First-principles data

| formula | case | functional | remark | Ni 2p3/2 core-level binding energy relative to E<sub>F</sub> (calibrated against one experimental peak) [eV] |
|---|---|---|---|---|
| clean (010) face of orthorhombic NiSi (Pnma, shortest axis b) | surface Ni atom (bonded to 4 Si, and to N of the adsorbate; 0.7 Å above the adsorbate-free surface's top heavy atom) beside intact adsorbed Ta(NtBu)(NEt2)3, coverage 0.44 × 10¹⁴ cm⁻² | r2SCAN ΔSCF on r2SCAN+rVV10 geometries | its lab check passed, but had no case like this; the thin slab distorts; the surface is metastable, as it has a lower form; its calibration, in a metal, may not carry over | 853.05 |